Simulation summary

Task: estimate the DFT-LDA result for trigonal Al1 Ga1 In1 N3 in P3m1, no. 156.
Answer: lowest optical phonon frequency at Γ (imaginary shown as negative) 89.95 1/cm